Computed values

## Sr₂Pt₃Cu (space group No. 166)
DFT (r2SCAN) results
quadrupole coupling size (Cu): 27.8 MHz
highest NQR line (Cu): 13.9 MHz

## Y₄Mg₃Rh₂ (space group No. 10)
DFT (r2SCAN) results
elastic constant (C11): 75.0 GPa
elastic constant (C12): 38.6 GPa
elastic constant (C13): 38.3 GPa
elastic constant (C22): 80.9 GPa
elastic constant (C23): 41.9 GPa
elastic constant (C33): 69.9 GPa

## PtRh5Te8 (space group F-43m)
DFT (r2SCAN) results
interband ε2 (3 eV): 15
interband ε2 (5 eV): 4.4

## ZnSn₂F₆ (space group No. 14)
DFT (r2SCAN) results
mean Bader basin volume (Zn): 8.4 Å³
mean Bader basin volume (Sn): 26.3 Å³
mean Bader basin volume (F): 15.8 Å³